First-principles data

When AgCu₂PO₄ (Cmcm, No. 63) is calculated with r2SCAN+rVV10, the magnetic moment is 0.00 μ_B/atom.
When CsCl-type SrO is calculated with r2SCANh, the magnetic moment is 0.00 μ_B/atom.
When YV₅Co₃ (P3m1, No. 156) is calculated with r2SCAN meta-GGA (remark: the magnetic order is undecided), the magnetic moment is 0.07 μ_B/atom.
We ran r2SCAN meta-GGA on MgSc₂S₄ (Cmmm, No. 65) and found that its magnetic moment is 0.00 μ_B/atom.
We ran HSE06 hybrid DFT on Na₄UO₂(CO₃)₃ (Cc, No. 9) and found that its magnetic moment is 0.00 μ_B/atom.
We ran r2SCAN meta-GGA on La2Fe3Sn5 (Pmmm) (remark: the magnetic order is undecided) and found that its magnetic moment is 0.76 μ_B/atom.
We ran r2SCAN+rVV10 on HfGe₄Bi₅ (P3̄m1, No. 164) and found that its magnetic moment is 0.00 μ_B/atom.
We ran r2SCAN meta-GGA on TiVN₂ (Pmmn, No. 59) and found that its magnetic moment is 0.00 μ_B/atom.
We ran r2SCAN+U+rVV10 on BiNi₂AlO₆ (Imma, No. 74) and found that its magnetic moment is 0.20 μ_B/atom.
We ran r2SCAN+U on Ba₂FeCrO₅ (Pmc2₁, No. 26) and found that its magnetic moment is 0.00 μ_B/atom.
We ran r2SCAN meta-GGA on Co₃C₂ (P3̄m1, No. 164) (remark: the magnetic order is undecided) and found that its magnetic moment is 0.00 μ_B/atom.
When Ni₃GaAs₃ (Pmn2₁, No. 31) is calculated with r2SCAN+rVV10, the magnetic moment is 0.00 μ_B/atom.
We ran r2SCAN meta-GGA on RuO4 (I-43m) and found that its magnetic moment is 0.00 μ_B/atom.
When Ti₂SiO₆ (P4₂/mcm, No. 132) is calculated with r2SCAN meta-GGA, the magnetic moment is 0.00 μ_B/atom.
We ran r2SCAN+rVV10 on Cr2S3 (R-3c) and found that its magnetic moment is 1.20 μ_B/atom.
When Sc2IrO5 (Cmcm) is calculated with r2SCAN meta-GGA (remark: the magnetic order is undecided), the magnetic moment is 0.06 μ_B/atom.